First-principles data

Ca2SiS4 (space group Fddd, No. 70), (0 1 0) surface, 11.9 Å slab by BLYP -> ionization energy 5.5 eV
Cd2SeTe (space group P4/nmm, No. 129), (1 0 0) surface, 4.2 Å slab by DFT (PBEsol) -> ionization energy 4.7 eV
MgZn2N2 (space group P-3m1), (10-11) surface, 5.1 Å film by DFT (PBEsol) -> ionization energy 3.8 eV
Sr5S4Se (space group C2/m), (100) surface, 6.1 Å film by DFT (PBEsol) -> ionization energy 3.5 eV